Calculated properties

Crystal  Symmetry  Case  Theory  Lower vibrational energy ħω of Br perpendicular to the migration path (host atoms fixed) [meV]  Higher vibrational energy ħω of Br perpendicular to the migration path (host atoms fixed) [meV]
tantalum nitride (TaN)  #187  Br interstitial migration, Br on a N site with the N atom pushed out at rest, highest saddle for 3D diffusion, Br coordinated by 5 N and 5 Ta, host N and Ta displaced from lattice sites  r²SCAN  40  45